Calculated properties

Formula & Space group & Case & Theory & Remark & Result \\
\hline
Y on Hf's site near the interface of amorphous HfO2 on amorphous InGaZn4O7 & - & 0.7 Å into the amorphous HfO2 from interface 1, at a site bonded to 5 O & HSE06 hybrid DFT & one site in one model; involves a charge at which the stack's own anions bond to each other; this method missed its lab check & U_eff (q = 0) -0.13 eV \\
wurtzite AlN & P63mc & Ta on Al's site, charge -1, spin 3/2, about Cs symmetry, nucleus: Al with 4 N at 1.85 to 1.91 Å, 3.34 Å from the atom with the most spin & HSE06 hybrid DFT & sensitive to the k-mesh; the isotropic part lacks core polarization & smallest-magnitude principal component of A(²⁷Al) 10.3 MHz; aluminum-27 A-tensor principal value ranked second by magnitude 10.5 MHz; largest-magnitude principal component of A(²⁷Al) 12.4 MHz \\
alpha-aluminium oxide & - & $\mathrm{Ge_{Al}}$–$\mathrm{C_{Al}}$ complex, charge +1, spin 1/2, about C3 symmetry, nucleus: Al with 6 O at 1.82 to 2.16 Å, 2.99 Å from the atom with the most spin, mean of 3 alike & DD-PBE0 on HSE06 geometries & the isotropic part lacks core polarization & a$_{iso}$(²⁷Al) 5.31 MHz; ²⁷Al dipolar hyperfine coupling b (A$_{∥}$ = a$_{iso}$ + 2b) 1.14 MHz \\
breaking of the Si-O bond in a cluster model of SiO$_{2}$, Si(OH)$_{3}$-OSi(OH)$_{2}$F, on reaction with F⁻ in the aqueous phase & - & 3 additional explicit water molecules, 1 M etchant, associative mechanism & B3LYP-D4/C-PCM & this method missed its lab check & Gibbs energy change at 25 °C on going from the structure at the foot of the ωB97M-V barrier to the one at its top 63.0 kJ mol⁻¹ \\
the aqueous oxidation of the Si-Si bond of SiF3-SiH2SiH3 (a cluster model of silicon) by HO2⁻ & - & 3 further explicit waters, etchant at 1 mol/L, multistep oxidation & ωB97M-V/C-PCM//B3LYP-D4 & this method missed its lab check & Gibbs energy of the fourth transition state relative to the separated reactants (2 Si-O bonds form, Si-Si breaks, O-O breaks and H transfer, 25 °C) -22.5 kJ/mol; Gibbs free energy change from the separated reactants to the product complex at 25 °C -604.2 kJ mol⁻¹ \\
amorphous Ga-Zn oxide (Ga:Zn = 5:1) & - & O atom (bonded to 3 Ga; 3.00 Å from the defect) at an O vacancy (charge +2; the missing O was bonded to 3 Ga; nearest metals Ga at 2.1 Å, Ga at 2.6 Å, Ga at 2.7 Å, Ga at 2.9 Å and Ga at 3.8 Å) & r2SCAN meta-GGA & such values missed their lab check; a learned potential made the glass; includes a lasting rearrangement of the glass & ¹⁷O quadrupolar coupling constant C_Q 4.31 MHz; electric field gradient asymmetry parameter 0.35 \\
gallium monophosphide & - & $\mathrm{V_{P}}$–$\mathrm{Cd_{Ga}}$ complex, most stable configuration of each charge state & r2SCAN meta-GGA & the spin is unsure; not checked against measurements & relaxation volume in charge state -2 with the Fermi level at the valence band maximum -13.9 Å³; relaxation volume (charge state -2, electron reservoir at the CBM) -7.8 Å³; (dE_f/dε_∥)_min over orientations, (001) biaxial strain, tension positive, q = -2, E$_{F}$ = E$_{VBM}$ 14 meV/%; upper bound over defect orientations of the formation energy change per unit tensile biaxial strain in the (001) plane, charge -2, Fermi level at VBM 234 meV/%; rate of change of the formation energy with uniaxial-stress tensile strain along [110], q = -2, Fermi energy at the valence band edge, lowest value over orientations -24 meV/%; upper limit over orientations of the formation energy vs. tensile strain slope, uniaxial stress along [110], charge -2, Fermi energy at the valence band edge 131 meV/% \\
pristine Co(0001) & - & B atom (in BCl2; bonded to 2 Cl, and to 3 Co of the surface) of the adsorbed product of the step BCl3 → BCl2* + Cl*, coverage = 1.19/nm2 & RPBE ΔSCF on r2SCAN+rVV10 geometries & not checked against measurements; the product may have lower forms & XPS chemical shift of B 1s vs. B bonded to 3 Cl in BCl$_{3}$(g) (adsorbate-free surface work function added) -4.60 eV \\